Na6HSe2F (Fm-3m) | HSE06 | theoretical minimum direct energy gap 4.39 eV
ZrICl (R3m) | HSE06+D3 | theoretical minimum direct energy gap 1.95 eV | calculated density 5.77 g/cc | signed distance to the hull of all other phases (positive above) 63 meV atom⁻¹
CsAgPbF6 (P312) | HSE06 | theoretical minimum direct energy gap 3.06 eV
YHfTaO6 (C2/c) | HSE06 | theoretical minimum direct energy gap 4.75 eV | theoretical Eg (with SOC) 4.75 eV | calculated density 8.46 g/cc | signed distance to the hull of all other phases (positive above) 41 meV atom⁻¹